Calculated properties

- aqueous-phase H$_{2}$O$_{2}$ oxidation of the Si(OH)$_{3}$-SiH$_{2}$OH cluster model of Si at its Si-Si bond, 3 additional explicit water molecules, 1 M etchant, stepwise oxidation: ωB97M-V/C-PCM//B3LYP-D4 (remark: this method missed its lab check; the change with temperature is unreliable) common logarithm of the transition-state theory (TST) rate per bond per second in 1 molar etchant at 80 °C -3.0
- amorphous In-Ga-Zn-O (In:Ga:Zn = 1:1:2), Ga atom (bonded to 4 O; 3.00 Å from the defect) at an O vacancy (charge 0; the missing O was bonded to 2 In, 1 Ga and 1 Zn; nearest metals Ga at 1.6 Å, In at 1.9 Å, Zn at 2.3 Å, In at 2.7 Å and Ga at 3.0 Å): DFT-r2SCAN (remark: not checked against measurements; a learned potential made the glass; includes a lasting rearrangement of the glass; with the core hole its sign may differ) initial-state gallium 1s core-electron binding energy minus its mean value in the film without defects -0.16 eV, ΔE$_{B}$(Ga 1s, initial state) with respect to the same site in the defect-free cell -0.06 eV
- thermal ALD of TiN on N/Ti-terminated TiN(100) from TiF4, then (CH3)3CNH2, doses: 10 Pa for 2 s then 100 Pa for 10 s, with 5 s purges: a mean-field microkinetic model on optB88-vdW//rev-vdW-DF2 (worse than guessing on published processes) (remark: this model missed its lab check; the model lacks some of a nitride's states, so a lack of growth may be false; no growth of TiN; that may be false, as this functional puts deposition too far uphill) net N growth per cycle at 400 °C 0.00 atoms/nm², net Ti growth per cycle at 400 °C 0.00 atoms/nm²
- adsorbate-free Co (0001) facet, surface Co atom (bonded to 9 Co, and to Cl and W of the adsorbate; 0.2 Å above the adsorbate-free surface's top heavy atom; one of 3 alike) beside intact adsorbed WCl5, adsorption density 1.19 nm⁻²: r²SCAN+rVV10 lower end of the Co–Co bond-length range 2.44 Å, Co-Co bond length (max) 2.52 Å, bond length between surface Co and adsorbate Cl 2.32 Å, bond length between surface Co and adsorbate W 2.82 Å
- Ru on the Ni site at the coincidence interface between NiAl(110) and Ta-terminated TaN(0001) in the WC structure, 1 solute per 1.51 nm², 13:20 surface unit cell match, twist angle 16.1°, TaN strain 1.5% and -0.6%: RPBE (remark: the same calculation in r2SCAN missed its lab check; an idealized interface, with no sites tried inside the TaN; the conductor would break within itself first) solute-induced change in the work of separation per solute atom in the Rice-Wang model, solute on the TaN side after fracture (negative = embrittling) 0.77 eV
- ordered Ge$_{0.25}$Si$_{0.75}$ (P$\bar{4}$m2), $\mathrm{Ti_{Si}}$, ordered alloy, Wyckoff position 2g with 2 Si and 2 Ge neighbors at an average distance of 2.38 Å: DD-RSH-CAM off-center displacement of Ti (charge state 0) 0.01 Å
- gas-phase dissociation Sc(tBu)Cl2⁺ (rearranged) → Sc(tBu)Cl⁺ + Cl: ωB97M-V//ωB97X-D3(BJ) (remark: not checked against measurements) fragmentation energy at 0 K 3.46 eV
- enol acetylacetone adsorbed on clean Au(111), non-dissociative adsorption, θ = 0.86 nm⁻²: r²SCAN+rVV10 (remark: the real surface's reconstruction is left out) adsorbate net charge from Bader analysis 0.03 e, work function change upon adsorption -0.67 eV
- reaction Ru(acac)2(CO)2* → Ru(acac)(CO)2* + acac* on Al-terminated RuAl(100) precovered with 4.3 C2H5 per nm², 1.61 nm² cell, acac: acetylacetonate: rev-vdW-DF2 (remark: this method missed its lab check on clean surfaces' barriers; any barrier to entering the layer is left out; only an estimate, as no saddle converged) transition-state energy relative to the gas-phase reactant -0.99 eV
- sapphire (aluminum oxide), $\mathrm{F_{O}}$–$\mathrm{Ca_{Al}}$ center, ground-state structure at each charge state q: DD-r²SCAN (remark: the supercell may bias an open shell's anisotropy; not checked against measurements) P$_{min}$ (q = +1, E$_{F}$ at VBM), lowest principal value of the elastic dipole tensor P$_{ij}$ (P > 0 for expansion) 16.6 eV, middle of the three eigenvalues of the elastic dipole P, charge state q = +1, Fermi level pinned at the VBM, P > 0 for expansion 21.6 eV, highest principal component of the elastic dipole tensor, P$_{max}$ (charge state +1, Fermi level at the valence band maximum, positive for expansion of the host) 28.9 eV
- aqueous Cd(OH)(H$_{2}$O)$_{2}$-SeH + HF reaction (Cd–Se cleavage, CdSe cluster model), with 3 extra explicit water molecules and 1 M etchant, via a direct route with no adduct, other than the lowest route identified: ωB97M-V/C-PCM//B3LYP-D4 (remark: this method missed its lab check; the metal has fewer neighbors than in many solids, so may react far more easily than its film; the metal may hold too few waters; ωB97M-V's barriers on metals are below measured ones) largest free energy barrier at 25 °C measured from the reactants or any preceding minimum 66.2 kJ mol⁻¹
- elementary step NH$_{3}$* → NH$_{2}$* + H* on the Ir(111) surface precovered by 2.5 Me-amd nm⁻², 1.61 nm² cell, Me-amd: N,N'-dimethylacetamidinate: harmonic transition-state theory on RPBE//rev-vdW-DF2 log10 k$_{f}$(200 °C) in s⁻¹ 3.4, log10 k$_{f}$(300 °C) in s⁻¹ 5.1, log10 k$_{f}$(400 °C) in s⁻¹ 6.3, base-10 logarithm of the per-site reverse rate constant in s⁻¹ at 300 °C and unit coverages 6.1
- O vacancy near the interface of orthorhombic Hf$_{0.5}$Zr$_{0.5}$O$_{2}$(100) on amorphous Al$_{2}$O$_{3}$, o-Hf$_{0.5}$Zr$_{0.5}$O$_{2}$, 3.3 Å from interface 1, 1×Hf + 2×Zr coordination: DFT-HSE06 (remark: one site in one model) net spin magnetic moment in charge state +1 1 μB, shortest distance between neighboring atoms across the vacancy, Hf-Zr, charge state +1 3.68 Å, maximum Hirshfeld spin moment on a single atom (Zr), charge state +1 0.28 μB
- the aqueous cleavage of the Ti-O bond of Ti(OH)3-OTi(OH)3 (a cluster model of TiO2) by HF, 4 further explicit waters, etchant at 1 mol/L, a path on which the metal first binds the new group: r²SCAN-D4/SMD//B3LYP-D4 (remark: this method missed its lab check; the change with temperature is unreliable; the metal has fewer neighbors than in many solids, so may react far more easily than its film; the metal may hold too few waters; ωB97M-V's barriers on metals are below measured ones; forms with a further bridge, which can be much lower, were left out) common logarithm of the transition-state theory (TST) rate per bond per second in 1 molar etchant at 80 °C 5.5
- Sb replacing Si at the coincidence heterointerface of the tetragonal polymorph of MoSi$_{2}$, (110) face, and the N-terminated (0001) face of WC-prototype TaN, substituting for Si 0.8 Å from the interface plane, one solute atom per 0.71 nm², matched at 4:9 surface cells, rotated by 0.1°, TaN strained by 2.8% and 2.5%: DFT-r2SCAN (remark: not checked against measurements; an idealized interface, with no sites tried inside the TaN; the solute relaxes over 1 Å off that site) energy of the segregated solute minus that of the solute on a substitutional site in bulk MoSi$_{2}$ -1.55 eV
- ($\bar{1}$11) surface of β-ZrF$_{4}$, reaction ZrI4* → Zr vacancy + ZrI4(g) at a top Zr atom (originally bonded to 6 F), surface unit cell of 1.80 nm²: r²SCAN+rVV10 (remark: not checked against measurements) desorption energy of the volatile etch product 0.93 eV
- GeO$_{2}$(110) (rutile, initially clean) + 1.9 HF(ads) per nm², reaction HF(g) → HF(surface, split or whole), surface unit cell of 1.07 nm²: r²SCAN+rVV10 (remark: not checked against measurements; sensitive to the slab's thickness) mean differential reaction energy over the range from zero to this coverage -1.94 eV, mean reaction energy between 0.9 nm⁻² and this coverage -1.94 eV
- rutile SnO2 (P42/mnm), Mn on Sn's site, charge 0, spin 3/2, about D2h symmetry, nucleus: Sn with 6 O at 2.06 to 2.09 Å, 3.69 Å from the atom with the most spin, mean of 4 alike: PBEsol on HSE06 geometries (remark: the isotropic part lacks core polarization) isotropic ¹¹⁹Sn hyperfine coupling constant A$_{iso}$ -20.3 MHz, anisotropic part (A∥ − a)/2 of the ¹¹⁹Sn hyperfine interaction -0.92 MHz
- short-circuited TaN(111)/Hf$_{0.5}$Zr$_{0.5}$O$_{2}$(001)/TaN(111) capacitor with a polar Pca2_1 film and Ta-terminated electrodes, 8 cation planes thick, ordered alloy, rock-salt TaN strained to fit the film, abrupt single-domain model, polarization counted from cubic fluorite, with 1/2 O added and 1/2 H added for each outermost cation at its top interface, polarized toward the top interface: r²SCAN+rVV10 (remark: the same calculation in HSE06 missed its lab check; an electrode reconstructed) conduction-band offset from the electrode Fermi level (P away from the interface) 0.99 eV, Schottky barrier for electrons Φ$_{Bn}$ (P toward the contact) 1.32 eV, p-type Schottky barrier with polarisation pointing away from the interface 3.61 eV, hole barrier Φ$_{h}$ at the interface with positive bound polarization charge 3.29 eV
- excess boron atom in a-WN, single cell, lowest-energy configuration, local environment W (2.05, 2.13, 2.29, 2.30, 2.38, 2.52 Å): DFT-r2SCAN (remark: a most stable site has a host atom moved to another place, and a lower one may have been missed; a learned potential made the glass) net Bader charge of the boron atom -0.98 e, approximate volume change per added B atom 5.7 Å^3, largest displacement magnitude among host atoms (on N) 2.39 Å
- (0001) surface of β-Si$_{3}$N$_{4}$ bearing 6.0 NH$_{2}$ and 6.0 NH per square nanometer, band of the Hf-N stretch of NH2 bonded to Hf (mixed with the rock of NH2 bonded to Hf and Si; one mode per cell) at the reacting site after the step N-HfCl3* + NH3 → N-HfCl2(NH2)* + HCl (earlier: HfCl4 binds at N-H and loses Cl as HCl), 1.5 nm² supercell: DFT-PBEsol (remark: not checked against measurements; the product may have lower forms; less sure, as it couples to atoms that were held) IR intensity per cell from the dynamic dipole normal to the surface 2.1 km/mol
- amorphous In-Ga-Zn oxide (In:Ga:Zn = 2:1:1), O atom (of a hydroxyl; neighbours Ga at 1.94 Å (which has 4 O), Zn at 2.19 Å (5 O), Zn at 2.31 Å (4 O); H at 0.973 Å; 0.97 Å from the defect) at interstitial H (charge +1; as a hydroxyl; nearest metals Zn at 2.4 Å, Ga at 2.5 Å, In at 2.7 Å, Zn at 2.8 Å and Ga at 3.1 Å), 1 eV broadening, energy scale calibrated to ZnO's measured peak: r²SCAN with half a core hole (remark: such values missed their lab check; a learned potential made the glass) O K-edge absorption onset at a cross section of 0.25 Mb 534.56 eV, O K-edge XAS intensity-weighted average energy (IWAE, 528–548 eV) 539.83 eV, E$_{peak}$ of the O K-edge absorption (single peak) 537.5 eV
- δ-ZnCl$_{2}$ (100) slab, reaction Zn(tfac)* + Cl* + Htfac(g) → Zn(tfac)2* + HCl(g) (tfac = trifluoroacetylacetonate) at a top Zn atom (originally bonded to 4 Cl), surface unit cell of 1.82 nm²: HSE06-D3(BJ)//r²SCAN+rVV10 (remark: not checked against measurements; a state may be metastable) energy of reaction for ligand uptake 0.69 eV
- breaking of the Si-Ge bond in a cluster model of SiGe, Si(GeH$_{3}$)(SiH$_{3}$)(OH)-GeH$_{3}$, on reaction with HF$_{2}$⁻ in the aqueous phase, 3 additional explicit water molecules, 1 M etchant, associative mechanism: ωB97M-V/SMD//B3LYP-D4 (remark: this method missed its lab check) electronic energy of the reactant complex relative to the isolated reactants -44.2 kJ mol⁻¹, electronic energy ΔE of transition state 1 (2 hydrogen transfers and Si–F bond formation) referenced to the free reactants -8.1 kJ mol⁻¹, E$_{el}$(INT1, adduct) − E$_{el}$(separated reactants) -33.2 kJ mol⁻¹, electronic energy of IM2 (bond cleaved, new group attached to the centre) with respect to the isolated reactants -22.3 kJ mol⁻¹, ΔE$_{el}$ of the H-transfer transition state TS3 vs. separated reactants -19.1 kJ mol⁻¹, electronic energy of the product complex relative to the isolated reactants -136.8 kJ mol⁻¹